Computed values

We ran DD-PBE0 on HSE06 geometries on the (F_O–Ca_Ga) defect complex in beta-Ga2O3 (charge +1, spin 1/2, on the O site with 3 Ga at a mean 1.91 Å and the Ga site with 6 O at a mean 2.00 Å, about C1 symmetry, nucleus: Ga with 6 O at 1.93 to 2.07 Å, 2.07 Å from the atom with the most spin) and found that its ⁶⁹Ga quadrupolar coupling constant CQ is 15.6 MHz and its Voronoi atomic spin population ρ is -0.005 electrons.

When the (V_N–Sc_Ga) defect complex in wurtzite GaN (charge -1, spin 1, about Cs symmetry, nucleus: Ga with 3 N at 1.99 to 2.00 Å, 2.87 Å from the atom with the most spin) is calculated with DD-PBE0 on HSE06 geometries (remark: the ground state is unsure), the ⁶⁹Ga quadrupolar coupling constant CQ is 11.1 MHz and the Voronoi atomic spin population ρ is 0.268 electrons.